Computed values

SCAN run on rhombohedral Bi1 S2 Tl1 [R-3m, #166] finished: energy of formation = -0.4 eV per atom
revPBE run on OsTe2 [Pa-3] finished: energy of formation = 0.0 eV per atom